First-principles data

Q: What does GGA-PBE give for B2NP (P3m1, trigonal) ((11-20) in-plane biaxial strain of -1%)?
A: The elastic strain energy is 3.387 meV/atom and the average in-plane stress (tensile positive) is -6.031 GPa.

Task: estimate the rigid-ion Morse (force field) result for BaSrZrSnO6 (F-43m) (+3% uniaxial strain along [001]).
Answer: elastic strain energy 9.804 meV/atom and stress along the uniaxial loading direction (positive for tension) 7.045 GPa

Task: estimate the PET-OMAD-S (machine-learned potential) result for zinc tin nitride (R3m, rhombohedral) ((0001) in-plane biaxial strain of +2%).
Answer: elastic strain energy 9.894 meV/atom and average in-plane stress (tensile positive) 5.715 GPa

Task: estimate the PET-OMat-S (machine-learned potential) result for Na2ZnBr4 (Pnma) (+1.6% biaxial strain in the (001) plane, other dimensions held).
Answer: elastic strain energy 1.318 meV/atom and average in-plane stress (tensile positive) 0.400 GPa

Task: estimate the GGA-PBEsol result for brannerite-type zinc metavanadate (C2/m, monoclinic) ((001) in-plane biaxial strain of -0.8%).
Answer: elastic strain energy 0.902 meV/atom and average in-plane stress (tensile positive) -1.578 GPa

Q: What does GGA-PBE give for HfZrNb2O8 (Pmm2) (+2.25% biaxial strain in the (001) plane, other dimensions held)?
A: The elastic strain energy is 18.61 meV/atom and the average in-plane stress (tensile positive) is 11.82 GPa.

Q: What does MACE-MPA-0+D3(BJ) (machine-learned potential) give for Ga3InB4O12 (R32, rhombohedral) ((0001) in-plane biaxial strain of -2.4%)?
A: The elastic strain energy is 17.34 meV/atom and the average in-plane stress (tensile positive) is -12.45 GPa.

Task: estimate the r²SCAN result for AgBa2Sb (Fm-3m, cubic) (+3.38% shear deformation between [110] and [001]).
Answer: elastic strain energy 2.201 meV/atom and shear stress 0.565 GPa

Q: What does MACE-MPA-0+D3(BJ) (machine-learned potential) give for Mo2SSe2Te (P3m1, trigonal) ((0001) in-plane biaxial strain of +1.5%)?
A: The elastic strain energy is 5.023 meV/atom and the average in-plane stress (tensile positive) is 2.496 GPa.

Q: What does MACE-MPA-0 (machine-learned potential) give for Cu2Ni3Co2 (R3m, rhombohedral) ((0001) in-plane biaxial strain of -1%)?
A: The elastic strain energy is 2.982 meV/atom and the average in-plane stress (tensile positive) is -4.384 GPa.

Task: estimate the CHGNet 0.3.0 (machine-learned potential) result for Hf3TiN4 (Pm-3m) (+1.2% uniaxial strain along [111]).
Answer: elastic strain energy 0.565 meV/atom and stress along the uniaxial loading direction (positive for tension) 1.389 GPa

Q: What does GGA-PBE give for HfSi2O6 (C222, orthorhombic) (+3.6% shear deformation between [100] and [010])?
A: The elastic strain energy is 1.890 meV/atom and the shear stress is 1.000 GPa.

Q: What does GFN1-xTB (tight binding) give for brookite (titanium dioxide) ((010) in-plane biaxial strain of -0.8%)?
A: The elastic strain energy is 0.990 meV/atom and the average in-plane stress (tensile positive) is -2.059 GPa.

Task: estimate the MACE-MPA-0 (machine-learned potential) result for Ge2N2O (Cmc2_1, orthorhombic) ((100) in-plane biaxial strain of +1.2%).
Answer: elastic strain energy 2.240 meV/atom and average in-plane stress (tensile positive) 2.078 GPa

Q: What does PET-MAD-S 1.6 (machine-learned potential) give for Sn3GeSi2N8 (Pm) (-3.6% biaxial strain in the (001) plane, other dimensions held)?
A: The elastic strain energy is 30.22 meV/atom and the average in-plane stress (tensile positive) is -10.95 GPa.

Q: What does GFN1-xTB (tight binding) give for SiC (P3m1) (+1.5% biaxial strain in the (0001) plane, other dimensions held)?
A: The elastic strain energy is 8.033 meV/atom and the average in-plane stress (tensile positive) is 7.355 GPa.